First-principles data

MgYAu$_{2}$Zn$_{2}$ in P$\bar{3}$m1, (11$\bar{2}$0) facet, thickness t = 6.7 Å by DFT-r2SCAN → nearest-neighbor distance averaged over all atoms 2.693 Å, z$_{max}$ − z$_{min}$ of the slab's atomic positions 4.943 Å, minimum interatomic distance 2.553 Å
VNiGa in P-6m2, (11-20) surface, 4.1 Å film by DFT-r2SCAN → nearest-neighbor distance averaged over all atoms 2.482 Å, z$_{max}$ − z$_{min}$ of the slab's atomic positions 2.728 Å, minimum interatomic distance 2.468 Å
C2 In1 Si1 Ti4(11-20) surface in P-6m2, #187, 7.7 Å thin film by DFT-r2SCAN → nearest-neighbor distance averaged over all atoms 2.223 Å, z$_{max}$ − z$_{min}$ of the slab's atomic positions 6.190 Å, minimum interatomic distance 1.974 Å
LuZn$_{2}$ in Imma, (1 1 0) facet, thickness t = 3.7 Å by DFT-r2SCAN → nearest-neighbor distance averaged over all atoms 2.658 Å, z$_{max}$ − z$_{min}$ of the slab's atomic positions 2.998 Å, minimum interatomic distance 2.585 Å
Ba$_{2}$PtAl$_{2}$ in R$\bar{3}$m, (11$\bar{2}$0) facet, thickness t = 6.4 Å by DFT-PBEsol → nearest-neighbor distance averaged over all atoms 2.800 Å, z$_{max}$ − z$_{min}$ of the slab's atomic positions 5.322 Å, minimum interatomic distance 2.500 Å
Ba$_{2}$Y$_{2}$Bi$_{2}$S in I4/mmm, (1 0 0) facet, thickness t = 5.2 Å by DFT-r2SCAN → nearest-neighbor distance averaged over all atoms 2.991 Å, z$_{max}$ − z$_{min}$ of the slab's atomic positions 3.998 Å, minimum interatomic distance 2.636 Å
CuP$_{2}$BiSe$_{6}$ in R$\bar{3}$, two-dimensional structure, 2 monolayers by HSE06+D3 → nearest-neighbor distance averaged over all atoms 2.278 Å, thickness t measured between outermost atomic centres 10.51 Å, average interlayer distance d 7.119 Å
zinc-blende BP in F-43m, (110) surface, 9.6 Å film by DFT-r2SCAN → nearest-neighbor distance averaged over all atoms 1.927 Å, z$_{max}$ − z$_{min}$ of the slab's atomic positions 8.279 Å, minimum interatomic distance 1.889 Å
Ru4RhAl5, (110) film, about 9 Å thick ({310} on the underlying cubic axes), with Pt for the outermost Al by DFT-PBEsol → nearest-neighbor distance averaged over all atoms 2.524 Å, thickness t measured between outermost atomic centres 8.274 Å, distance from a substituted site to the nearest host atom in the film 2.562 Å
Hf$_{2}$Ta$_{2}$CN$_{3}$ in P$\bar{3}$m1, (11$\bar{2}$0) facet, thickness t = 6.1 Å by DFT-r2SCAN → nearest-neighbor distance averaged over all atoms 2.099 Å, z$_{max}$ − z$_{min}$ of the slab's atomic positions 4.545 Å, minimum interatomic distance 2.006 Å
YCuS2 in Pnma, (100) surface, 13.3 Å film by DFT-HSE06 → nearest-neighbor distance averaged over all atoms 2.389 Å, z$_{max}$ − z$_{min}$ of the slab's atomic positions 12.31 Å, minimum interatomic distance 2.284 Å
BaPdAg$_{2}$In$_{4}$ in R$\bar{3}$m, (10$\bar{1}$0) facet, thickness t = 5.4 Å by DFT-r2SCAN → nearest-neighbor distance averaged over all atoms 2.857 Å, z$_{max}$ − z$_{min}$ of the slab's atomic positions 5.375 Å, minimum interatomic distance 2.650 Å
TiAgIn, thin film exposing the (11$\bar{2}$0) face, thickness of about 9 Å, with substitution of the outermost Ag by Au by DFT-PBEsol → nearest-neighbor distance averaged over all atoms 2.781 Å, thickness t measured between outermost atomic centres 7.587 Å, distance from a substituted site to the nearest host atom in the film 2.759 Å
ScHf$_{3}$Pt$_{2}$ in Pmc2$_{1}$, (1 1 0) facet, thickness t = 7.9 Å by DFT-r2SCAN → nearest-neighbor distance averaged over all atoms 2.653 Å, z$_{max}$ − z$_{min}$ of the slab's atomic positions 7.019 Å, minimum interatomic distance 2.573 Å
Sr$_{2}$RhGa in R3m, (11$\bar{2}$0) facet, thickness t = 10.7 Å by DFT-r2SCAN → nearest-neighbor distance averaged over all atoms 2.755 Å, z$_{max}$ − z$_{min}$ of the slab's atomic positions 8.699 Å, minimum interatomic distance 2.374 Å
Sc$_{5}$Co in C2/m, (1 0 0) facet, thickness t = 10.1 Å by DFT-r2SCAN → nearest-neighbor distance averaged over all atoms 2.745 Å, z$_{max}$ − z$_{min}$ of the slab's atomic positions 8.278 Å, minimum interatomic distance 2.579 Å
FeCo$_{2}$Pt$_{5}$Ni$_{2}$ in P2/m, (1 1 0) facet, thickness t = 4.6 Å by DFT-PBEsol → nearest-neighbor distance averaged over all atoms 2.444 Å, z$_{max}$ − z$_{min}$ of the slab's atomic positions 3.979 Å, minimum interatomic distance 2.349 Å
CdSnAsSb in Cc, (010) surface, 13.4 Å film by DFT-r2SCAN → nearest-neighbor distance averaged over all atoms 2.670 Å, z$_{max}$ − z$_{min}$ of the slab's atomic positions 12.03 Å, minimum interatomic distance 2.521 Å
Mn$_{6}$Co$_{5}$Ni in Immm, (0 0 1) facet, thickness t = 18.0 Å by DFT-r2SCAN → nearest-neighbor distance averaged over all atoms 2.460 Å, z$_{max}$ − z$_{min}$ of the slab's atomic positions 16.30 Å, minimum interatomic distance 2.448 Å
BiSeI in Pnma, (0 1 0) facet, thickness t = 8.5 Å by DFT-r2SCAN → nearest-neighbor distance averaged over all atoms 2.773 Å, z$_{max}$ − z$_{min}$ of the slab's atomic positions 7.137 Å, minimum interatomic distance 2.656 Å
CaIr$_{2}$In$_{7}$ in I4/mmm, (1 0 0) facet, thickness t = 4.6 Å by DFT-r2SCAN → nearest-neighbor distance averaged over all atoms 2.738 Å, z$_{max}$ − z$_{min}$ of the slab's atomic positions 2.979 Å, minimum interatomic distance 2.590 Å
Ta$_{2}$Al in I4$_{1}$/amd, (0 0 1) facet, thickness t = 12.9 Å by DFT-r2SCAN → nearest-neighbor distance averaged over all atoms 2.809 Å, z$_{max}$ − z$_{min}$ of the slab's atomic positions 10.86 Å, minimum interatomic distance 2.808 Å
DyMoB$_{4}$ in Pbam, (0 1 0) facet, thickness t = 5.8 Å by DFT-PBEsol → nearest-neighbor distance averaged over all atoms 1.920 Å, z$_{max}$ − z$_{min}$ of the slab's atomic positions 4.183 Å, minimum interatomic distance 1.682 Å
Rb$_{2}$NbO$_{3}$F in I4mm, (1 0 0) facet, thickness t = 6.0 Å by DFT-HSE06 → nearest-neighbor distance averaged over all atoms 2.157 Å, z$_{max}$ − z$_{min}$ of the slab's atomic positions 6.944 Å, minimum interatomic distance 1.745 Å
BaMg2Ge2, (100) film, about 9 Å thick, with Zn for the outermost Mg by DFT-PBEsol → nearest-neighbor distance averaged over all atoms 2.758 Å, thickness t measured between outermost atomic centres 6.822 Å, distance from a substituted site to the nearest host atom in the film 2.580 Å
La$_{4}$YIn$_{5}$ in P4/mmm, (1 0 1) facet, thickness t = 11.2 Å by DFT-r2SCAN → nearest-neighbor distance averaged over all atoms 3.282 Å, z$_{max}$ − z$_{min}$ of the slab's atomic positions 9.979 Å, minimum interatomic distance 3.167 Å
Sc$_{3}$Se$_{2}$S in Immm, (0 0 1) facet, thickness t = 22.8 Å by DFT-r2SCAN → nearest-neighbor distance averaged over all atoms 2.600 Å, z$_{max}$ − z$_{min}$ of the slab's atomic positions 21.34 Å, minimum interatomic distance 2.462 Å
Sc$_{4}$BBi$_{2}$ in I4/mmm, (0 0 1) facet, thickness t = 7.5 Å by DFT-r2SCAN → nearest-neighbor distance averaged over all atoms 2.551 Å, z$_{max}$ − z$_{min}$ of the slab's atomic positions 4.549 Å, minimum interatomic distance 2.260 Å
V, thin film exposing the (0001) face, thickness of about 11 Å, with substitution of the outermost V by Ti by DFT-PBEsol → nearest-neighbor distance averaged over all atoms 2.471 Å, thickness t measured between outermost atomic centres 10.18 Å, distance from a substituted site to the nearest host atom in the film 2.519 Å
CoPd$_{2}$ in Immm, (0 0 1) facet, thickness t = 12.1 Å by DFT-PBEsol → nearest-neighbor distance averaged over all atoms 2.602 Å, z$_{max}$ − z$_{min}$ of the slab's atomic positions 10.65 Å, minimum interatomic distance 2.585 Å
cubic Rb$_{3}$Bi, (1 1 0) facet, thickness t = 15.8 Å by DFT-HSE06 → nearest-neighbor distance averaged over all atoms 3.795 Å, z$_{max}$ − z$_{min}$ of the slab's atomic positions 13.83 Å, minimum interatomic distance 3.650 Å
YbHg in Pm$\bar{3}$m, (1 1 0) facet, thickness t = 7.8 Å by DFT-r2SCAN → nearest-neighbor distance averaged over all atoms 3.177 Å, z$_{max}$ − z$_{min}$ of the slab's atomic positions 5.238 Å, minimum interatomic distance 3.147 Å